Calculated properties

BLYP predicts that a neutral Rh-on-Zr antisite (Rh_Zr) in GaRhZr4 [I422] (24-atom cell, from the pure elements) (remark: doubtful: it includes the strain energy of another functional's geometry) has a defect formation enthalpy ΔHf of -0.61 eV.
DFT-r2SCAN predicts that a Sb atom occupying a Nb lattice site (Sb_Nb) in Ca5F2N4Nb [Amm2] (1 in 4) (remark: doubtful: the cells may differ in a second way, such as a distortion that only some of them made, so their differences needn't come from the stated change) has an average DOS within approximately ±0.4 eV of the Fermi level of 0.154 states/eV per atom.
DFT-PBEsol gives Cu substituting for Mg in MgRh3B [C2] (1 in 6) an average DOS within approximately ±0.4 eV of the Fermi level of 0.660 states/eV per atom.
r2SCAN+D3(BJ)-ATM gives a Cd atom occupying a Cu lattice site (Cd_Cu) in Cu2GeMgTe4 [I-42m] (1 in 8) a calculated width of the largest electronic gap close to EF of 0.438 eV and a calculated HOMO-LUMO gap of 0.000 eV.